At the HSE06//r2SCAN+rVV10 level, the removal of one surface atom as SiF2(g) on Si(100)-(2×1) with one OH and one H on each dimer, all OH on the same side of the dimer row, after replacing 1.7 OH per nm² by F (periodic surface cell, 1.18 nm² in area) (remark: not checked against measurements; an upper bound) shows a lowest removal energy found among the sites, with any ligands supplied by the surface of 4.94 eV.